DFT results

At the HSE06 level, Au2Rb6IBr3 (space group C2, #5) (at the lattice parameters of Cs6Au2IBr3) shows a calculated E_gap of 3.69 eV.
At the r2SCAN level, InCuTe2 (space group Pmn21, #31) shows a ρ of 5.907 g cm⁻³, a mean NN distance of 2.634 Å, a cell parameter a of 4.425 Å, a lattice parameter b of 8.870 Å, a unit-cell edge length c of 6.210 Å and a shortest interatomic distance involving Cu of 2.574 Å. In the lab, InCuTe2 (chalcopyrite, I-42d) shows a density of 6.1 g/cm³.